First-principles data

| compound | space group | case | functional | remark | calculated E$_{gap}$ [eV] | measured |
|---|---|---|---|---|---|---|
| HgAl$_{2}$Po$_{4}$ | I$\bar{4}$ | +3% biaxial (001) strain at constant perpendicular cell length | HSE | - | 0.79 | - |
| K4NiPdS4 | C2/m | -2.4% biaxial strain in the (001) plane | HSE | - | 2.22 | - |
| Cr3Te2Se2 | C2/m | spins alternating (010) planes | HSEsol | - | 0.00 | - |
| Ba$_{4}$CoNi$_{3}$Ga$_{8}$ | Cm | - | GGA-PBEsol | - | 0.00 | - |
| ilmenite-type ZnTiO3 | R-3 | - | DD-RSH-CAM | - | 6.00 | band gap 3.1 eV |
| Mo$_{3}$Pt$_{5}$ | Pmm2 | +2.4% [100] uniaxial strain | HSE | - | 0.00 | - |
| Te$_{2}$O$_{3}$F$_{2}$ | P$\bar{1}$ | +1.2% [100] uniaxial strain | rev-vdW-DF2 | - | 3.18 | - |
| Sc$_{2}$Ga$_{3}$ | Immm | +0.5% (100) biaxial strain | r²SCAN | - | 0.00 | - |
| RbHg2GaTe4 | I222 | - | DSH | - | 2.06 | - |
| Zr$_{3}$TiO$_{8}$ | P$\bar{4}$3m | - | DFT-LDA | - | 3.39 | - |
| MgZrF6 | P4/mmm | - | PBE0 | - | 2.59 | - |
| UCu$_{2}$P$_{2}$O$_{10}$ | C2/m | +2% (010) biaxial strain | HSE | - | 3.81 | - |
| Ag$_{2}$SnCl$_{6}$ | R$\bar{3}$ | - | rev-vdW-DF2 | - | 1.55 | - |
| silicon monotelluride | Cmc2$_{1}$ | +0.75% [001] uniaxial strain | GLLB-SC | - | 1.07 | unstrained SiTe (amorphous): optical gap 1.24 eV (mobility edge to mobility edge transition, pump-probe reflectivity) |
| barium manganese tungstate | I4/mmm | - | HSE | not the ground state | 2.62 | - |
| Al$_{3}$GaO$_{4}$ | C2 | +2% biaxial (001) strain at constant perpendicular cell length | r²SCAN | - | 2.64 | - |